HfSiO4 (I41/amd), La on Hf's site, charge 0, spin 1/2, about C1 symmetry, nucleus: Si with 4 O at 1.61 to 1.66 Å, 2.85 Å from the atom with the most spin; r2SCAN on HSE06 geometries (remark: the defect's images may have set the spin's place; the isotropic part lacks core polarization); isotropic hyperfine interaction with the ²⁹Si nucleus 13.2 MHz; anisotropic ²⁹Si hyperfine constant b (A∥ = a + 2b) -0.50 MHz
N2 on Ru(0001) precovered with C7H11 (2,4-dimethylpentadienyl) at 1.3 per nm², 1.59 nm² cell, dmpd: 2,4-dimethylpentadienyl; rev-vdW-DF2; net adsorbate charge (Bader partitioning of the electron density) -0.30 e; work function shift upon adsorption 0.10 eV; highest harmonic vibrational frequency of the adsorbate 2089 cm-1
polar orthorhombic (Pca21) HfO2 with In on 6.25% of the cation sites and compensating vacancies on 1.56% of the O sites, in-plane lattice fixed to the polar phase's (111) plane at 0% biaxial strain, most stable orientation of this phase, one Hf30In2O63 special quasirandom structure; DFT (PBEsol) (remark: not checked against measurements); total energy relative to the ferroelectric orthorhombic (Pca2_1) film 0.0 meV per formula unit
4H-SiC (P63mc), Be on Si's site, 4H polytype, charge -2, on the Si site with 4 C at 1.89 to 1.90 Å, atom: Si with 4 C at 1.83 to 1.91 Å, 3.0 Å from the defect; PBEsol ΔSCF on r2SCAN geometries (remark: such values missed their lab check; the frozen core may make Si's shifts 10 to 20% too large); Si 2p BE shift referenced to the same crystallographic site in the pristine host -0.94 eV; Si 2p XPS chemical shift vs. the mean of all silicon sites in the defect-free crystal -0.92 eV
clean (100) surface of tungsten, one impact of a neutral 15 eV He atom, incidence along the surface normal, impact parameters of 1.86 Å and 1.91 Å with respect to two first-layer W atoms, surface temperature 0 K, depth counted downward from the top host atom; r2SCAN molecular dynamics (remark: one trajectory, not a mean); projectile depth in the 0.5 fs snapshot -2.97 Å; projectile depth in the 2.9 fs snapshot -2.32 Å; projectile depth in the 5.4 fs snapshot -1.67 Å; projectile depth in the 7.8 fs snapshot -1.02 Å; projectile depth in the 10.4 fs snapshot -0.38 Å; projectile depth in the 13.2 fs snapshot 0.27 Å
GaN (P63mc) at a doping level of 2.7×10²¹ cm⁻³ (6.25% substitution of N by Bi), periodically repeated neutral dopants, lattice constants fixed at the undoped r2SCAN values, no SOC; r2SCAN meta-GGA (remark: not checked against measurements; the doped cell is a semimetal); relative conduction band velocity at E_F assuming one electron per dopant (doped over undoped, with the dopant-array band-folding correction) 0.95; unfolded conduction band (CB) weight at the Fermi level for an electron density equal to the dopant density 55 %; Bi contribution to the conduction band at the energy reached by filling it with one electron per dopant 0.5 %; fraction of the conduction band on the replaced host atom prior to doping, at the filling level for one electron per dopant 4.1 %
monoclinic hafnium oxide (#14), interstitial fluorine complexed with a niobium atom occupying a hafnium lattice site, most stable configuration of each charge state; DD-r2SCAN (remark: the supercell may bias an open shell's anisotropy; not checked against measurements); linear strain dependence of the formation energy under in-plane biaxial tension on (001), defect charge +1, Fermi level pinned at the valence band edge 61 meV/%; rate of change of formation energy with axial tensile strain, stress applied along [100] only, charge +1, electron chemical potential at the valence band maximum 90 meV/%
(0001)-oriented β-Si3N4 capped with F and NH at respective areal densities of 6.0 and 6.0 per nm², etch step (*N)2(*NH)SiF + HCl(g) → (*N)(*NH)SiClF + *NH (HCl breaking the Si-N back bond (to *N)), 1.50 nm² supercell; rev-vdW-DF2//r2SCAN+rVV10 (remark: r2SCAN+rVV10 missed its lab check on barriers; a higher saddle may lie on the way; the saddle covers only a later part of the step); forward barrier from the adsorbed state 1.66 eV; ΔE‡ measured from the separated reactants 1.43 eV; effective activation energy E_a,eff (greatest rise from any state to any later state) 1.66 eV
copper dialuminide (CuAl2) (#140), randomly distributed B interstitials, 11.9 defects per 100 lattice sites; DFT (PBEsol) (remark: the interstitials may not be on their most stable site); g(E_F), electronic density of states per atom at the Fermi level 0.28 states/(eV atom)
tetragonal lead titanate (#99), rhodium atom occupying a titanium lattice site; r2SCAN with HSE06 band edges (remark: less sure for a partly filled d or f shell; a lower state may be missing; the host's gap is unsure); (−/2−) CTL above the VBM 2.34 eV; (−/2−) CTL below the CBM 0.71 eV
m-ZrO2(001) with 7.5 bridging OH nm⁻², after F substitution of 7.5 OH nm⁻², surface unit cell of 1.07 nm²; HSE06//r2SCAN+rVV10; highest occupied state of the slab's upper half relative to the vacuum level -8.76 eV; LUMO energy of the top half of the slab with respect to the vacuum level -3.21 eV
CH3(ad) on a Rh(111) slab preloaded with 1.9 C5H4Et groups per nm², 1.57 nm² surface supercell; r2SCAN+rVV10//rev-vdW-DF2 (remark: the same calculation in rev-vdW-DF2 missed its lab check on clean surfaces; the slab's lower magnetic state isn't used; the clean surface's cell may differ in width); adsorption energy relative to that on the clean surface (positive = destabilized) 0.22 eV
silicon (Si) (#227), Mo on an interstitial site at the Shockley partial with a 90° angle between Burgers vector and dislocation line, Burgers vector 1/6⟨112⟩, line along ⟨110⟩, glide plane (111), core structure: glide set, with the single-period reconstruction, one defect per 15.4 Å of line; HSE06 on r2SCAN geometries (remark: the same calculation in r2SCAN missed its lab check; the clean core has a lower form, which was corrected for); E_b to the dislocation (q = 0, E_b > 0 attractive) 0.63 eV; E_b to the dislocation (q = +1, E_b > 0 attractive) 0.52 eV
gaseous Se(NEtMe)(OH), name: (ethylmethylamido)(hydroxo)selenium; G0W0@ωB97X-D3(BJ)//ωB97X-D3(BJ); vertical ionization energy from occupied level 7 (counted from the HOMO, degenerate levels as one) 13.4 eV; vertical ionization energy from occupied level 8 (counted from the HOMO, degenerate levels as one) 14.1 eV; vertical ionization energy from occupied level 9 (counted from the HOMO, degenerate levels as one) 14.3 eV; vertical ionization energy from occupied level 10 (counted from the HOMO, degenerate levels as one) 15.3 eV; vertical ionization energy from occupied level 11 (counted from the HOMO, degenerate levels as one) 15.7 eV; vertical ionization energy from occupied level 12 (counted from the HOMO, degenerate levels as one) 16.2 eV
AlN(0001), with three F for every four top Al atoms, etch step *AlF + HF(g) → *AlF-F + H (on 1 N) (HF splitting its H-F bond), at a site with one Al that starts bonded to F at 1.67, N at 1.91, N at 1.93 and N at 1.93 Å, 1.00 nm² cell; r2SCAN+rVV10 (remark: the polar slab has an unscreened field); product Al-F bond length (new bond) 1.67 Å
iridium monosilicide (IrSi) (#62), zirconium atom occupying an iridium lattice site; RPBE on r2SCAN geometries (remark: not checked against measurements; may not be converged with the cell's size); dissolution energy of Zr with elemental bulk Zr and Ir as reference states 0.41 eV